r2SCAN+rVV10 shifted to the HSE06 gap gives Cs2Sc2HfS6 [C2/m] a refractive index along c* at a wavelength of 589 nm of 2.30, a refractive index for 589 nm light polarised parallel to the a-axis of 2.51 and a refractive index along the b axis at 589 nm of 2.51.
r2SCAN+rVV10 shifted to the HSE06 gap predicts that Br$_2$K$_8$O$_3$ [C2/m] has an index of refraction at 49° to the a-axis for a wavelength of 589 nm of 1.71, a refractive index along the b axis at 589 nm of 1.73 and a refractive index n for 589 nm light polarised at 30° to the c axis of 1.73.
r2SCAN+rVV10 shifted to the HSE06 gap gives Rb2CeErSe4 [P2/m] a refractive index along c* at a wavelength of 589 nm of 2.09, a refractive index along the b axis at 589 nm of 2.19 and a refractive index for 589 nm light polarised parallel to the a-axis of 2.20.
r2SCAN+rVV10 shifted to the HSE06 gap gives C$_{10}$H$_8$Br$_2$N$_2$Zn [C2/c] a refractive index n for 589 nm light polarised at 24° to the c axis of 1.64, a refractive index along the b axis at 589 nm of 1.93 and an index of refraction at 13° to the a-axis for a wavelength of 589 nm of 2.08.
r2SCAN+rVV10 shifted to the HSE06 gap gives Ba$_3$SnTe$_4$ [P4/mmm] a n(E ⊥ c) at 589 nm of 2.44 and a refractive index for 589 nm light polarised parallel to the c-axis of 3.14.
r2SCAN shifted to the HSE06 gap gives MnS$_6$Sb$_2$Tl$_3$ [P-1] a refractive index n for 589 nm light polarised at 22° to the c axis of 3.81, an index of refraction at 11° to the a-axis for a wavelength of 589 nm of 4.30 and a 589 nm refractive index along an indicatrix axis inclined at 43° to b of 4.41.
r2SCAN+rVV10 shifted to the HSE06 gap gives Rb2BaNpTe4 [P2/m] an index of refraction at 11° to the a-axis for a wavelength of 589 nm of 2.25, a refractive index n for 589 nm light polarised at 29° to the c axis of 2.44 and a refractive index along the b axis at 589 nm of 2.96.
r2SCAN shifted to the HSE06 gap gives BaF$_{11}$Tc$_2$ [I4/mcm] a n(E ⊥ c) at 589 nm of 1.31 and a refractive index for 589 nm light polarised parallel to the c-axis of 1.64.
r2SCAN+rVV10 shifted to the HSE06 gap predicts that AgI$_4$ [P1] has an index of refraction at 33° to the a-axis for a wavelength of 589 nm of 2.14, a 589 nm refractive index along an indicatrix axis inclined at 30° to b of 3.96 and a refractive index n for 589 nm light polarised at 40° to the c axis of 4.76.
r2SCAN shifted to the HSE06 gap predicts that CuMoO$_4$ [P-1] has a principal refractive index at 589 nm approximately along b* of 2.07, an index of refraction at 31° to the a-axis for a wavelength of 589 nm of 2.25 and a refractive index n for 589 nm light polarised at 15° to the c axis of 2.31.
r2SCAN+U+rVV10 shifted to the HSE06 gap gives I$_4$MnSn [C2/m] a n(589 nm) nearly ⊥ bc of 2.52, a refractive index along the b axis at 589 nm of 2.65 and a refractive index n for 589 nm light polarised at 8° to the c axis of 2.74.
r2SCAN+rVV10 shifted to the HSE06 gap gives Cl$_8$PuSr$_2$ [C2/m] a refractive index along the b axis at 589 nm of 1.78, a 589 nm index of refraction with vibration direction nearly normal to (001) of 1.83 and an index of refraction at 5° to the a-axis for a wavelength of 589 nm of 1.92.
r2SCAN shifted to the HSE06 gap with spin–orbit coupling predicts that Al$_2$Br$_8$RbTl [R-3] has a n(E ⊥ c) at 589 nm of 1.85 and a refractive index for 589 nm light polarised parallel to the c-axis of 1.84.
r2SCAN shifted to the HSE06 gap predicts that BeO$_6$P$_2$ [P2$_1$/c] has a refractive index n for 589 nm light polarised at 4° to the c axis of 1.56, a refractive index along the b axis at 589 nm of 1.56 and a n(589 nm) nearly ⊥ bc of 1.58.
r2SCAN+U shifted to the HSE06 gap predicts that GaMnO$_6$Ta [P4$_2$nm] has a n(E ⊥ c) at 589 nm of 2.40 and a refractive index for 589 nm light polarised parallel to the c-axis of 2.53.
r2SCAN shifted to the HSE06 gap predicts that F$_2$LaNdS$_2$ [P4mm] has a n(E ⊥ c) at 589 nm of 2.46 and a refractive index for 589 nm light polarised parallel to the c-axis of 2.27.